When CrCs₃Sc₂Te₆ in No. 12 is calculated with r2SCAN+rVV10, the nearest neighbours (Cr–Te) is 2.82 Å, the nearest neighbours (Sc–Te) is 2.95 Å and the nearest neighbours (Cs–Te) is 3.72 Å.